Simulation summary

Crystal & Symmetry & Case & Theory & Remark & Result & experiment \\
\hline
CoNiSi4 & R-3m & - & r2SCAN & - & E_form -0.4 eV per atom & - \\
lithium iodide(110) surface & Fm-3m & 4.3 Å film & HSE06@PBE & - & VBM depth below vacuum 6.7 eV & LiI (Fm-3m): ionisation energy = 7.3 eV (photoemission threshold) \\
Th2SiGeO8 & I-4m2 & B atom occupying a Ge lattice site, 1 in 4 & r2SCAN & - & total magnetization of the cell 1 Bohr magnetons; maximum atom-resolved spin moment 0.172 Bohr magnetons & - \\
ZrTi2N3 & Immm & - & PET-MAD-S 1.6 (machine-learned potential) & - & minimum optical phonon frequency ω_min at the Γ point (imaginary modes negative) 183.1 cm-1 & - \\
4Ha-niobium(IV) selenide & - & I atom occupying a Se lattice site (site 2 of 4), 1 in 24 & GFN1-xTB (tight binding) & - & density of states within about 0.4 eV of the Fermi energy 1.005 states/eV per atom & - \\
B2 BeNi(110) surface & - & 5.5 Å film & SevenNet-l3i5 (machine-learned potential) & - & E_surf 2.2 J m⁻² & - \\
CrAlB3 & Cm & - & PET-OMat-S (machine-learned potential) & - & K0 212 GPa & - \\
InGaSSe & R3m & atomically thin sheet, 1 layer & PBE+D3(BJ) & doubtful & hole effective mass mh* harmonically averaged over directions 3.287 m0 & - \\
cubic caesium silver indium chloride & - & - & PBE & - & calculated E_gap 0.9 eV & - \\
hcp aluminium(11-20) surface & - & 9.9 Å film & EAM (force field) & - & E_surf 0.8 J m⁻² & Al (Fm-3m): mean surface energy = 0.98 J/m² \\
Hf4ZrN5 & Immm & - & PBE & - & cell volume per atom 12 Å^3/atom & - \\
NaLiSiH6 & F-43m & (110) surface, 10.0 Å film & r2SCAN & - & electron affinity χ 2.6 eV & - \\
BiRuO3 & R3c & neutral Ru-on-Bi antisite, 30-atom cell & PBE & - & density of states within about 0.4 eV of the Fermi energy 0.608 states/eV per atom & - \\
beta-GaCo(110) surface & - & 8.2 Å film & PBEsol & doubtful: it includes the strain energy of another functional's geometry & E_surf 1.8 J m⁻² & - \\
LiZrSiP(100) surface & P4/nmm & 5.3 Å film & LDA & - & E_surf 2.2 J m⁻² & - \\
bismuth antimonide(11-20) surface & R3m & 6.7 Å film & PBEsol & - & E_surf 0.5 J m⁻² & - \\